Calculated properties

At the LAK on r2SCAN geometries level, an O atom (bonded to 3 Zn at 1.86 to 1.96 Å) in amorphous 3:1:2 indium-gallium-zinc oxide (defect-free, quenched sample 7) (remark: such values missed their lab check; a learned potential made the glass) shows a ¹⁷O NMR quadrupolar coupling parameter C_Q of 4.41 MHz.

At the HSE06-D3(BJ) on r2SCAN+rVV10 geometries level, one H2 molecule on free-standing monolayer h-BN with a triangular nine-atom hole (six B and three N) whose 9 rim atoms each carry one H (remark: r2SCAN+rVV10 missed its lab check on the few such cases measured) shows an adsorption energy E_ads in the physisorbed state (negative when bound) of -0.093 eV.

At the rev-vdW-DF2//r2SCAN+rVV10 level, the reaction Cl* + H* → HCl(g) (recombinative desorption) at neighbouring atoms of two dimers in one row (Ge-Cl and Ge-H) on otherwise clean Ge (001)-2×1 surface with −3.0% in-plane lattice strain (2.41 nm² cell) (remark: not checked against measurements; a state with two lone dangling bonds may have a lower, spin-polarized form) shows a net reaction energy to the desorbed, separated products of 1.39 eV, a pre-desorption reaction energy (to adsorbed products) of 1.06 eV and an energy of desorption of the gaseous product of 0.34 eV.

According to r2SCAN, O diffusion along the coincidence interface of Mo(110) with Ti-terminated TiN(111) (matched at 14:13 surface cells, rotated by 0.8°, TiN strained by 0.2% and -2.7%) (remark: this method missed its lab check; an idealized interface) has an O interstitial migration barrier along [-111] of 1.74 eV and an O interstitial migration barrier along [1-12] of 1.74 eV.

According to r2SCAN-D4/SMD//B3LYP-D4, neutral Ga–N bond hydrolysis in Ga(OH)2(H2O)–NHGa(OH)2(H2O) (GaN cluster model) in water (3 further explicit waters, in pure water, hydrolysis) (remark: this method missed its lab check; includes the metal's uptake of water; the metal may hold too few waters; forms with a further bridge, which can be much lower, were left out) has a complexation free energy at 25 °C (reactant complex minus separated reactants) of -17.4 kJ mol⁻¹, a ΔG‡ (Ga–N cleavage, 25 °C, vs. separated reactants) of 42.3 kJ mol⁻¹ and a ΔG(separated reactants → product complex) at 25 °C of -35.6 kJ mol⁻¹.

According to r2SCAN ΔSCF, an O atom (bonded to 1 Si at 1.67 Å and 1 W at 1.91 Å with an angle of 103°; 2.1 Å into the amorphous SiO2 from the electrode's outer plane) in a stack of W(110)/amorphous SiO2/W(110) with an excess of 1.8 O atoms nm⁻² (remark: atoms' shifts narrowly missed their lab check; one small model of the interface; the stack has a lower, rebuilt form; the oxide's binding energies are probably too high) has a Fermi-level-referenced O 1s binding energy (calibrated with one measured line) of 530.08 eV.

According to PBEsol, indium-doped wurtzite AlN (16.7% of cation sites) ((0001) film at -2% biaxial strain, one quasi-random Al40In8N48 cell, lowest unconstrained path found for polarization reversal in 48 formula units) (remark: not checked against measurements) has a barrier height for polarization switching of 104.4 meV per formula unit.

According to RPBE + defect scattering theory, an O interstitial (O_{i}) in Hf2Si in I4/mcm (remark: not checked against measurements) has an orientationally averaged specific residual resistivity (dilute limit) of 37.6 μΩ cm per at.%.

At the r2SCAN level, Pca2₁ ZrO2 with Ge on 12.5% of cation sites, the dopants filling neighbouring cation planes one after another along a (stress-free, Zr28Ge4O64 cell, single domain, axis 1 the long one and 3 along the polarization as counted from fluorite) (remark: not checked against measurements) shows a piezoelectric stress coefficient e33 of -1.32 C m⁻², a piezoelectric stress coefficient e31 of -1.79 C m⁻², a piezoelectric stress coefficient e32 of -1.66 C m⁻², a piezoelectric stress coefficient e15 of -0.24 C m⁻² and a piezoelectric stress coefficient e24 of 0.78 C m⁻².

According to scalar-relativistic r2SCAN, an isolated pair of neutral Nb and Te atoms (lowest electronic state found, positive if the Te end is positive) has an electric dipole moment at an internuclear distance of 0.8 Å of 0.28 D, an electric dipole moment at an internuclear distance of 0.9 Å of 0.52 D, an electric dipole moment at an internuclear distance of 1 Å of 0.73 D, an electric dipole moment at an internuclear distance of 1.1 Å of 0.79 D, an electric dipole moment at an internuclear distance of 1.2 Å of 0.51 D and an electric dipole moment at an internuclear distance of 1.3 Å of 1.19 D.

According to RPBE//rev-vdW-DF2, the reaction CH2C(O)CHC(CH2)O* → CH2CCHC(CH2)O* + O* on Sc/Si-terminated ScSi(010) (axes c < a < b) (remark: not checked against measurements; the program warned about an electronic state) has a reaction energy relative to isolated adsorbed species, without coadsorbate interactions of 0.09 eV.

At the r2SCAN+rVV10 level, one K atom on a free-standing octahedral (1T) PtS2 monolayer missing one S atom from its upper face (where it lands from above) shows a Bader charge on the K atom of 0.89 e, a Hirshfeld magnetic moment of K of 0.01 Bohr magnetons, a total magnetic moment of 1 Bohr magnetons and a minimum K–Pt separation of 3.38 Å.

At the CCSD(T)//ωB97X-D3(BJ) level, gaseous NHEt (name: ethylaminyl radical) (remark: not checked against measurements) shows a vertical IP of 10.32 eV, an adiabatic IE with rearrangement upon ionization of 5.36 eV, an EA_vert of 0.43 eV and a vertical photodetachment energy of the anion of 0.63 eV.

At the r2SCAN level, the Σ3 (11-1)/(-1-15)[1-10] asymmetric tilt grain boundary in bcc Ta (remark: this method missed its lab check) shows a grain-boundary energy γGB of 0.59 J m-2 and an excess volume per area, ΔV/A of 0.05 Å.

At the LDA + Landauer transport level, Mn at the symmetric Σ11 (113)[1-10] tilt GB in face-centered cubic Cu (substituting for Cu, 4.72 solute atoms per nm²) (remark: the same calculation in r2SCAN missed its lab check on pure metals' clean boundaries; what a magnetic solute adds depends strongly on the functional; may not be converged) shows a RA of the spin-up channel alone of 0.192 fΩ m² and an AR_↓ of 1.12 fΩ m².

According to r2SCAN, polar Pca2₁ Hf0.5Zr0.5O2 containing Y on 6.25% of cation sites together with compensating O-site vacancies on 1.56% of O sites ((001) film at -3% biaxial strain, one quasi-random Hf15Zr15Y2O63 cell, uniform polarization reversal with the polar and spacer layers swapping roles) (remark: the same calculation in r2SCAN+rVV10 missed its lab check; real films switch at far lower fields) has an Ec,int from the path's maximum slope, forward direction of 10.8 MV/cm and an Ec (intrinsic, max. path slope, backward) of 8.5 MV/cm.